PET-OMAD-S (machine-learned potential) gives monoclinic GaAl₃Hg₂Te₈ (C2) an E_f of -0.32 eV per atom.

BEEF-vdW predicts that tetragonal Ga₂ZnTa (P4/mmm) has an E_f of -0.03 eV per atom.